Computed values

Q: What does rigid-ion Morse (force field) give for Ge1 O8 Ti3 [P2]?
A: The volume is 10 Å³ per atom.